1. stishovite (SiO2) (P42/mnm): LDA (remark: doubtful: it includes the strain energy of another functional's geometry) structural energy difference relative to the Imma form -192.7 meV/atom
2. CdSnN2 (R3m, no. 160), under 3 GPa pressure: GGA-PBEsol DOS near E_F (about ±0.2 eV) 0.157 states/eV per atom, average Fermi velocity 1.911 10⁵ m/s
3. SiGe (Pmma): GW (G₀W₀@LDA) theoretical minimum direct band gap 1.037 eV
4. LuNbSe4, nanosheet: GGA-PBEsol DOS near E_F (about ±0.2 eV) 0.153 states/eV per atom